- Co2GaGe (Fm-3m), +4.5% biaxial strain in the (001) plane, other dimensions held: DFT-PBEsol density of states within about 0.2 eV of the Fermi energy 0.455 states/eV per atom, average Fermi velocity 4.362 10⁵ m/s, spin polarization near the Fermi level 26.87 %, largest local magnetic moment (spin contribution) 0.678 μ_B, strain energy 54.33 meV per atom, average in-plane stress (tensile positive) 14.86 GPa
- AgAl5 (P-62m): BEEF-vdW density of states within about 0.2 eV of the Fermi energy 0.425 states/eV per atom
- orthorhombic palladium monosilicide, (001) biaxial strain, ε∥ = -3%, ε⊥ = 0: TM density of states within about 0.2 eV of the Fermi energy 0.289 states/eV per atom, strain energy 33.79 meV per atom, average in-plane stress (tensile positive) -13.36 GPa
- CuNi (P6̄m2): DFT (LDA) density of states within about 0.2 eV of the Fermi energy 0.880 states/eV per atom, average Fermi velocity 3.355 10⁵ m/s
- MoNb2S6 (R-3): r2SCAN-L density of states within about 0.2 eV of the Fermi energy 0.598 states/eV per atom
- GeLuTe (P4/nmm), using the ScGeTe cell parameters: DFT (LDA) density of states within about 0.2 eV of the Fermi energy 0.438 states/eV per atom
- γ′-Co₃Ta, (001) biaxial strain, ε∥ = +1.5%, ε⊥ = 0: DFT (r2SCAN) density of states within about 0.2 eV of the Fermi energy 0.721 states/eV per atom, average Fermi velocity 2.872 10⁵ m/s, strain energy 9.797 meV per atom, average in-plane stress (tensile positive) 8.584 GPa
- CGe₃Hf₃Sn (P3m1): TPSS density of states within about 0.2 eV of the Fermi energy 0.188 states/eV per atom
- Cu₂NiZn₄ (I4/mmm), using the NiAu₄Cu₂ cell parameters: vdW-DF-cx density of states within about 0.2 eV of the Fermi energy 0.358 states/eV per atom, largest local magnetic moment (spin contribution) 0.000 μ_B
- Ga2Al3PBi4 (R3m): HISS density of states within about 0.2 eV of the Fermi energy 0.020 states/eV per atom
- CrMgTi₂ (P4/mmm), using the MgTi₂Mo cell parameters: LDA (VWN)+SOC density of states within about 0.2 eV of the Fermi energy 1.175 states/eV per atom, average Fermi velocity 2.029 10⁵ m/s
- Pd₃Ti₅ (P4/mmm): hybrid DFT (HSE06) density of states within about 0.2 eV of the Fermi energy 0.532 states/eV per atom